Formula; Symmetry; System; Theory; Remark; Result; measured
scandium(111) slab; Fm3̄m; d_slab = 5.4 Å; SCAN; -; electronic density of states near the Fermi level (within about 0.2 eV) 2.645 states/eV per atom; -
trigonal tellurium(0001) slab; P3₁21; d_slab = 6.0 Å; HSE; -; ionization energy 5.93 eV; Te (P3121): ionisation energy = 4.9 eV (photoemission threshold)
PdAu₃; -; (111) slab, ≈9-Å-thick layer; GGA-PBEsol; -; "a-axis lattice constant 5.696 Å; mean nearest-neighbor separation 2.820 Å; thickness between the outermost atoms 6.988 Å"; -
MoW₂O₉; P3̄m1; -; RPBE; -; highest Γ-point phonon frequency of the simulation cell 997.8 cm-1; -
β-Sn; I41/amd; -; GGA-PBE; -; "electronic density of states near the Fermi level (within about 0.2 eV) 0.499 states/eV per atom; average electron speed at the Fermi level 12.38 10⁵ m/s"; -
antifluorite potassium sulfide(111) slab; -; d_slab = 12.7 Å; TPSS; -; electron affinity 0.86 eV; -
Cu3Au-type AuAg₃; -; -; PET-MAD-S 1.6 (machine-learned potential); -; average volume per atom 17.6 Å3/atom; -
TaV₂NbO₁₀; Amm2; -; RPBE; doubtful; electron band mass 1.23 mₑ; -